Calculations on the point defect Fe_Ru⁰ (site 3 of 3) in FeRu5Sc6 (space group Immm) (24-atom supercell) with HISS yield an average DOS within approximately ±0.4 eV of the Fermi level of 0.385 states/eV per atom, a spin polarisation in the vicinity of the Fermi level of -8.27 %, a net μ_spin per cell of 7.263 Bohr magnetons and a maximum local spin moment of 3.169 Bohr magnetons.
Calculations on RuBa2LiO6 (space group Fm-3m) with LDA yield an average DOS within approximately ±0.4 eV of the Fermi level of 0.547 states/eV per atom and a maximum local spin moment of 0.000 Bohr magnetons.
Calculations on KCuF3 (space group Pm-3m) with r²SCAN+D4 yield an average DOS within approximately ±0.4 eV of the Fermi level of 0.341 states/eV per atom.
Calculations on the point defect V_Ge⁰ in RuSrGe3 (space group P63/mmc) (30-atom supercell) with r2SCAN (remark: doubtful: the average over energy may be far from the value at the Fermi level itself, and can even change the other way) yield an average DOS within approximately ±0.4 eV of the Fermi level of 0.356 states/eV per atom.
Calculations on InGa2Sb3 (space group C2) with PBEsol yield an average DOS within approximately ±0.4 eV of the Fermi level of 0.389 states/eV per atom.
Calculations on NbBSe (space group R-3m) with LDA (remark: doubtful) yield an average DOS within approximately ±0.4 eV of the Fermi level of 0.202 states/eV per atom.
Calculations on Sn4AlAg3Sr2 (space group P-4m2) with OFR2 (remark: doubtful) yield an average DOS within approximately ±0.4 eV of the Fermi level of 0.264 states/eV per atom.
With TASK, we obtain for a neutral O vacancy (next to 1 Fe, 4 Mg and 1 V) in Mg6VFeO8 (space group P4/mmm) (32-atom cell) an average DOS within approximately ±0.4 eV of the Fermi level of 0.209 states/eV per atom, a spin polarisation in the vicinity of the Fermi level of -22.01 %, a net μ_spin per cell of 13.57 Bohr magnetons and a maximum local spin moment of 3.708 Bohr magnetons.
Calculations on the point defect Sc_Zr (site 1 of 2) in GaCuZr (space group P-6m2) (substitution level 1/12) with PBEsol yield an average DOS within approximately ±0.4 eV of the Fermi level of 0.505 states/eV per atom.
With PBEsol, we obtain for Ni substituting for Mn in VMnFeGa (space group F-43m) (1 in 8) an average DOS within approximately ±0.4 eV of the Fermi level of 0.755 states/eV per atom, a spin polarisation in the vicinity of the Fermi level of -37.16 %, a net μ_spin per cell of 4.433 Bohr magnetons and a maximum local spin moment of 0.939 Bohr magnetons.
With optB86b-vdW, we obtain for Mg3Sc4Rh (space group P4/mmm) an average DOS within approximately ±0.4 eV of the Fermi level of 0.952 states/eV per atom.
With HSE06, we obtain for the point defect Vac_V⁰ (8-fold site) in V7Ta3Ge6 (space group P-62m) (32-atom supercell) an average DOS within approximately ±0.4 eV of the Fermi level of 0.417 states/eV per atom.
With HSE06, we obtain for the point defect V_Al⁰ (site 4 of 4) in Al5Fe (space group P21/m) (36-atom supercell) an average DOS within approximately ±0.4 eV of the Fermi level of 0.261 states/eV per atom.
With PBEsol, we obtain for the point defect Au_Al⁰ in AlAuV4C2 (space group P-6m2) (32-atom supercell) an average DOS within approximately ±0.4 eV of the Fermi level of 0.550 states/eV per atom.
Calculations on Ag substituting for In in rock-salt InP (space group Fm-3m) (6.25% Ag) with HSE06 yield an average DOS within approximately ±0.4 eV of the Fermi level of 0.352 states/eV per atom.
With PBEsol, we obtain for the point defect Zn_Ga⁰ in Ga2Zn3Sr (space group P6/mmm) (36-atom supercell) an average DOS within approximately ±0.4 eV of the Fermi level of 0.334 states/eV per atom.
Calculations on Rh2V5Ta (space group P-4m2) with HSE06 yield an average DOS within approximately ±0.4 eV of the Fermi level of 0.555 states/eV per atom.
With r²SCAN+SOC, we obtain for the point defect Cd_Ge in Ti5Ge3 (space group P63/mcm) (substitution level 1/12) an average DOS within approximately ±0.4 eV of the Fermi level of 0.690 states/eV per atom.
With r2SCAN, we obtain for Al9W2Ti (space group Fmmm) an average DOS within approximately ±0.4 eV of the Fermi level of 0.339 states/eV per atom and a formation energy referenced to the I4/mmm phases of TiAl3 and WAl3 of -41.58 meV atom⁻¹.
With r2SCAN, we obtain for the point defect Si_Co (next to 3 B) in Co23B6 (space group Fm-3m) (substitution level 1/23) an average DOS within approximately ±0.4 eV of the Fermi level of 0.856 states/eV per atom, a spin polarisation in the vicinity of the Fermi level of -60.74 %, a net μ_spin per cell of 32.64 Bohr magnetons and a maximum local spin moment of 2.281 Bohr magnetons.
Calculations on Cu3Ca2O5 (space group Cmmm) with PBEsol yield an average DOS within approximately ±0.4 eV of the Fermi level of 0.258 states/eV per atom.
With HISS, we obtain for the point defect Ni_Si (site 2 of 3) in β′-Mg9Si5 (substitution level 1/10) an average DOS within approximately ±0.4 eV of the Fermi level of 0.162 states/eV per atom.
Calculations on the point defect Ni_V (site 2 of 2) in AuV4C2S (space group P-6m2) (substitution level 1/16) with HSE06 yield an average DOS within approximately ±0.4 eV of the Fermi level of 0.418 states/eV per atom.
Calculations on PtYbSb (space group F-43m) with r2SCAN (remark: doubtful) yield an average DOS within approximately ±0.4 eV of the Fermi level of 5.527 states/eV per atom.